DFT results

1. melt-quenched amorphous InGaZnO4 (quench rate 3 K/ps), In atom (bonded to 6 O; 3.89 Å from the defect) at interstitial H (charge -1; as H on metal; nearest metals Zn at 1.5 Å, Ga at 2.5 Å, Ga at 2.7 Å, In at 2.9 Å and Ga at 3.0 Å): LAK on r²SCAN geometries (remark: such values missed their lab check, which had only other elements; a learned potential made the glass; usually not the lowest form at this charge; includes a lasting rearrangement of the glass) quadrupole coupling C_Q of ¹¹⁵In 205 MHz